DFT (r2SCAN) gives a neutral Cr vacancy in TaCrAlC in P-6m2 (32-atom cell) (remark: doubtful) a net spin moment of the cell of 8.438 μB. hybrid DFT (HSE06) predicts that a neutral missing iodine atom (next to 2 Ge) in Cs2GeI4 in I4/mmm, no. 139 (periodic cell with 35 atoms) (remark: doubtful) has a net spin moment of the cell of 1 μB. DFT (LDA) predicts that molybdenum replacing aluminum in alumina in Pbcn, no. 60 (12.5% Mo doping) has a net spin moment of the cell of 3 μB. AM05 predicts that Se substituting for F (site 1 of 3) in ZnInF5 in C2/c (1 in 20) has a net spin moment of the cell of 1 μB and a largest spin moment on one atom of 0.517 μB. DFT (PBEsol) predicts that W substituting for Hg in zinc-blende HgSe in F-43m (1 in 16) (remark: doubtful: the moment doesn't fit the electron count, so bands are partly filled on this k-mesh) has a net spin moment of the cell of 0.963 μB and a largest spin moment on one atom of 0.492 μB. r²SCAN+rVV10 gives Zn substituting for Cr in Cr2Si2O7 in C2/m (1 in 6) (remark: not the ground state) a net spin moment of the cell of 14 μB and a largest spin moment on one atom of 2.532 μB. BLYP gives a neutral La-on-Ru antisite in LiLa2RuO6 in P21/c (40-atom cell) (remark: not the ground state) a net spin moment of the cell of 7 μB and a largest spin moment on one atom of 1.504 μB. MS2 predicts that a neutral Cd-on-Te antisite in Cd3S2Te in P63mc (48-atom cell) (remark: doubtful) has a net spin moment of the cell of 0.220 μB and a largest spin moment on one atom of 0.020 μB.